Formula	Case	Theory	Remark	Quadrupole interaction constant eQV_zz/h for zirconium-91 [MHz]
monoclinic ZrO₂	Si–Nb complex (Si_Zr–Nb_Zr), charge 0, spin 1/2, about C1 symmetry, nucleus: Zr with 7 O at 2.03 to 2.36 Å, 3.5 Å from the atom with the most spin	r²SCAN on HSE06 geometries	not checked against measurements	-51.3